{"formula": "Zr2PdGa(110) surface", "sg": "P4/mmm", "case": "t_film = 10.7 Å", "xc": "DFT (r2SCAN)", "E_vac − EF [eV]": 3.85}
{"formula": "CaCo4As2", "case": "(100) film, about 14 Å thick (on the ordered crystal's own axes)", "xc": "DFT (PBEsol)", "E_vac − EF [eV]": 4.51}
{"formula": "TiV5(100) surface", "sg": "Cmmm", "case": "t_film = 8.6 Å", "xc": "HSEsol", "E_vac − EF [eV]": 5.00}
{"formula": "Hf2In4Ga(100) surface", "sg": "P4/mbm", "case": "t_film = 15.0 Å", "xc": "DFT (PBEsol)", "E_vac − EF [eV]": 3.90}
{"formula": "LiGaSi(110) surface", "sg": "F-43m", "case": "t_film = 16.4 Å", "xc": "DFT (PBEsol)", "remark": "doubtful", "E_vac − EF [eV]": 4.10}
{"formula": "CoAuIn3", "sg": "P3m1", "case": "(11-20) surface, 4.5 Å film", "xc": "hybrid DFT (HSE06)", "E_vac − EF [eV]": 4.20}
{"formula": "TiIrZnGa(110) surface", "sg": "F-43m", "case": "t_film = 6.5 Å", "xc": "HISS+SOC", "remark": "doubtful", "E_vac − EF [eV]": 4.39}
{"formula": "La3Zn2Al", "sg": "P4/mmm", "case": "(110) surface, 13.0 Å film", "xc": "hybrid DFT (HSE06)", "E_vac − EF [eV]": 3.06}